First-principles data

r2SCAN+rVV10 gives GeH4 on hydroxylated hexagonal La2O3(0001) at 10.0 OH nm⁻² (0.83 intact molecules per nm²) (remark: one of several forms of this termination; the surface is metastable, as it has a lower form) a distortion energy of the surface on adsorption of 0.03 eV, a molecular deformation energy on adsorption of 0.00 eV, an adsorbate-surface interaction energy relative to the deformed fragments of -0.38 eV, a dispersion component of the adsorption energy from the nonlocal correlation functional of -0.20 eV, a ΔZPE of adsorption of 0.04 eV and a maximum adsorbate vibrational wavenumber (harmonic approximation) of 2165 cm^-1. r2SCAN+rVV10 predicts that SiH(NMe2)3 adsorbed on β-Si3N4(0001) with 6.0 OH and 6.0 NH per nm² (0.67 intact molecules per nm²) (remark: the surface is metastable, as it has a lower form) has a distortion energy of the surface on adsorption of 0.39 eV, a molecular deformation energy on adsorption of 0.18 eV, an adsorbate-surface interaction energy relative to the deformed fragments of -1.52 eV and a dispersion component of the adsorption energy from the nonlocal correlation functional of -0.53 eV. r2SCAN+rVV10 predicts that CH2 on the hydroxylated (-111) facet of monoclinic-phase ZrO2 bearing 4.5 bridging OH nm⁻² (0.75 intact molecules per nm²) has a distortion energy of the surface on adsorption of 0.75 eV, a molecular deformation energy on adsorption of 0.26 eV, an adsorbate-surface interaction energy relative to the deformed fragments of -3.53 eV, a dispersion component of the adsorption energy from the nonlocal correlation functional of -0.12 eV, a ΔZPE of adsorption of 0.26 eV and a maximum adsorbate vibrational wavenumber (harmonic approximation) of 3099 cm^-1. r2SCAN+rVV10 predicts that SiMe3Cl adsorbed on bare MgO(100) (coverage 0.71 per nm², intact) (remark: at best metastable, as a reacted form is lower in r2SCAN+rVV10) has a distortion energy of the surface on adsorption of 0.03 eV, a molecular deformation energy on adsorption of 0.05 eV, an adsorbate-surface interaction energy relative to the deformed fragments of -0.58 eV and a dispersion component of the adsorption energy from the nonlocal correlation functional of -0.30 eV. r2SCAN+rVV10 gives Mo(CO)6 adsorbed on the bare (111) facet of Ni (1.20 intact molecules per nm²) (remark: at best metastable, as a reacted form is lower in r2SCAN+rVV10) a distortion energy of the surface on adsorption of 0.20 eV, a molecular deformation energy on adsorption of 2.34 eV, an adsorbate-surface interaction energy relative to the deformed fragments of -5.35 eV and a dispersion component of the adsorption energy from the nonlocal correlation functional of -0.96 eV. r2SCAN+rVV10 predicts that RuCp2 adsorbed on bare Ge(100), with buckled dimers (p(2×2)) (0.78 intact molecules per nm²) (remark: partly dissociated, with a bond stretched by over 18%) has a distortion energy of the surface on adsorption of 0.61 eV, a molecular deformation energy on adsorption of 4.18 eV, an adsorbate-surface interaction energy relative to the deformed fragments of -6.10 eV and a dispersion component of the adsorption energy from the nonlocal correlation functional of -0.60 eV. r2SCAN+rVV10 gives RuCp2 adsorbed on Si(100)-(2×1), with one Cl on each dimer atom (0.85 intact molecules per nm²) a distortion energy of the surface on adsorption of 0.00 eV, a molecular deformation energy on adsorption of 0.00 eV, an adsorbate-surface interaction energy relative to the deformed fragments of -0.54 eV and a dispersion component of the adsorption energy from the nonlocal correlation functional of -0.38 eV. r2SCAN+rVV10 gives atomic H adsorbed on fluorinated α-Al2O3(0001), with 15.3 bridging F per nm² (coverage of 0.73 × 10¹⁴ cm⁻²) a distortion energy of the surface on adsorption of 0.00 eV, an adsorbate-surface interaction energy relative to the deformed fragments of -0.04 eV, a dispersion component of the adsorption energy from the nonlocal correlation functional of -0.03 eV, a ΔZPE of adsorption of 0.02 eV and a maximum adsorbate vibrational wavenumber (harmonic approximation) of 187 cm^-1.